Calculated properties

β-Si3N4 (P63/m), interstitial Pt, neutral / HSE / platinum–nitrogen distance for the 3 closest nitrogen neighbors 2.37 Å / radial force constant k$_r$ between Pt and each of its 3 nearest N neighbours 1.6 eV/Å²
alpha-gallium mononitride, platinum-on-gallium substitution, q = -1, spin state 2S = 2 / GGA-PBEsol (remark: its small supercell probably lowers the symmetry) / d(Pt–N) to the closest N atom 2.05 Å / k$_{stretch}$(Pt–N) for the nearest N 8.0 eV/Å² / distance from Pt to each of its 2nd to 4th closest N neighbours 2.18 Å / k$_{stretch}$(Pt–N) for the 2nd–4th closest N atoms to Pt 5.2 eV/Å²